monoclinic hafnium(IV) oxide (P2₁/c), Al_Hf-La_Hf, defect charge of -2 by r²SCAN (remark: such values missed their lab check, which had only other elements; the frozen core may make Hf's shifts 10 to 20% too large) => Hf 4f E_B(defective) − E_B(pristine) in the initial-state picture for an atom 2.9 Å from the defect centre -0.71 eV, Hf 4f E_B(defective) − E_B(pristine) in the initial-state picture for an atom 3.0 Å from the defect centre -0.44 eV